Calculated properties

| Compound | Symmetry | Functional | Magnetic moment [μB per atom] |
|---|---|---|---|
| BaZnSbTe4 | Pc, No. 7 | DFT (r2SCAN) | 0.00 |